Compound, Symmetry, Theory, Heat of formation [eV/atom]
In3Li5O4, C2/m, PBE, -1.18
LiBaLuTeO6, F-43m, SevenNet-l3i5 (machine-learned potential), -2.04